DFT results

We ran r²SCAN+rVV10 on the point defect Liᵢ (q = 0) in TeSO₄ in Cc (24-atom cell) (remark: doubtful: the result may have an error that comes from the set-up or the analysis) and found that its highest spin magnetic moment among all atomic sites is 0.220 μB.